At the r²SCAN+U level, Li2NiO3 [C2/m, monoclinic] shows a density of 4.24 g/cm³.

At the r²SCAN with spin-orbit coupling in second variation level, Cl4CrI2W [P-1, triclinic] shows an orbital moment of the most magnetic atom in r2SCAN of 0.010 μB.

According to r²SCAN+rVV10, ScCrN2 [R-3m] has a largest atomic moment of 2.30 μB, a magnetisation of 0.00 T and a lead of parallel spins over the best other order of -144 meV per magnetic atom.

According to DFT (r2SCAN), Co2FeTi [Fm-3m, cubic] has a formation energy of -0.31 eV per atom.

At the HSEsol level, Al2BaSe4 [P4/nbm, tetragonal] shows a computed least direct gap of 4.02 eV, a density of 4.30 g/cm³ and an energy above competing phases of -65 meV/atom. In experiments on Al2BaSe4 (P4/nnc), the density is 4.18 g/cm³ (directly measured density).

At the DFT (r2SCAN) level, MgN3SrV [P2_1/c, monoclinic] shows a volume of 14.3 Å³ per atom.

According to DFT (r2SCAN), AuLa2Tl [Pmma, orthorhombic] has a volume of 29.0 Å³ per atom.

According to optB86b-vdW, NbSeTa [P4/nmm, tetragonal] has a computed band gap of 0.00 eV.

At the DFT (r2SCAN) level, Gd5KS6 [C2/m, monoclinic] shows a shear modulus of 49 GPa and a Young's modulus of 122 GPa.

At the PBE0 level, BaF6Pb2 [P-62m, hexagonal] shows a volume of 16.6 Å³ per atom.

According to r²SCAN+U, F8NiV [C2/m, monoclinic] has a volume of 12.1 Å³ per atom.

At the DFT-PBE level, TaVB2 [Amm2] shows a formation energy of -0.81 eV per atom.

At the r²SCAN+D4 level, claudetite II (As2O3) [P2_1/c, monoclinic] shows a density of 3.92 g/cm³ and an energy above competing phases of 18 meV/atom. In the lab, As2O3 (P21/c) shows a density of 4020 kg/m³ (monoclinic (claudetite II)).

According to DFT-PBE, LiRu2Si [Fm-3m] has a formation energy of -0.33 eV per atom.

According to r²SCAN+U, F2Mn [I4/m, tetragonal] has a bulk modulus of 44 GPa. As measured, F2Mn (P42/mnm) has a bulk modulus of 86 GPa.

According to DFT (r2SCAN), Al3C3Er [Pnma, orthorhombic] has a shear modulus of 148.6 GPa and a Young's modulus of 346 GPa.

At the DFT (r2SCAN) level, BeGd2O4 [Pnma, orthorhombic] shows a density of 6.82 g/cm³, an energy above competing phases of 28 meV/atom and a cohesive energy of 6.80 eV/atom.

According to hybrid DFT (HSE06), V3O6(AsO4) [P-4m2] has a computed least direct gap of 3.03 eV.

At the DFT (r2SCAN) level, H11Mo9 [R-3m, rhombohedral] shows a formation energy of 0.03 eV per atom.

According to DFT (r2SCAN), Y6Co6Ni16Al [Fm-3m] has a net magnetic moment of 0.46 μB per atom.

According to r²SCAN+rVV10 with independent particles and HSE06's gap, at 589 nm, As2K5N9O4 [P1, triclinic] (gap: HSE06, wavelength: 589, thickness: 500) has a refractive index at 589 nm, if that lies below the direct gap of 1.78 and a birefringence at 589 nm, if that lies below the direct gap of 0.541.

According to r²SCAN+U, Fe2KO3 [Cm, monoclinic] has a net magnetic moment of 0.00 μB per atom.

At the DFT (r2SCAN) level, AlC2Nb3 [P6_3/mmc, hexagonal] shows a formation energy of -0.64 eV per atom.

According to DFT (r2SCAN), FeH3 [Pm-3m, cubic] has a net magnetic moment of 0.00 μB per atom.

According to DFT (r2SCAN), Ge4Na3Pt4 [I-43m, cubic] has a volume of 20.2 Å³ per atom.

At the r²SCAN+U level, Cr2OF5 [I-4m2] shows a volume of 15.9 Å³ per atom.

At the DFT-PBEsol level, NbO [Pm-3m] shows a density of 7.37 g/cm³ and a states at Fermi level of 0.39 per eV per atom. In the lab, it shows a density of 7.3 g/cm³ (X-ray).

At the PBEsol+DMFT at 600 K with U = 7.8 eV and a fixed double counting, paramagnetic level, Ni9Sn [P4/mmm, tetragonal] (u: 7.8, double counting: fixed, kelvin: 600) shows a paramagnet's gap by DMFT of 0.0 eV, a mass enhancement by DMFT of 2.0, an electronic heat capacity coefficient γ by DMFT, per formula unit of 128.7 mJ/(mol K²), a paramagnet's largest lasting local moment along one axis by DMFT of 0.3 μB and a largest instantaneous local moment along one axis by DMFT of 1.05 μB.

According to r²SCAN+U+rVV10, Cl4CrMn [Fdd2, orthorhombic] (remark: the magnetic order is undecided) has a largest atomic moment of 4.45 μB, a magnetisation of 0.09 T and a lead of parallel spins over the best other order of -13 meV per magnetic atom.

At the a test of r²SCAN+U's magnetic order (no splitting calculated) level, O5Sc2W [C2/c, monoclinic] shows a mean altermagnetic splitting in HSE06 of 0.000 eV.

At the r²SCAN+rVV10 level, BiAuS2 [P3121] shows a volume of 24.4 Å³ per atom.

At the DFT (r2SCAN) level, GeMnZn [P-62m, hexagonal] (remark: the magnetic order is undecided) shows a largest atomic moment of 4.07 μB, a magnetisation of 0.36 T, a size of the spin polarisation at Fermi level of 27 % and a lead of parallel spins over the best other order of -134 meV per magnetic atom.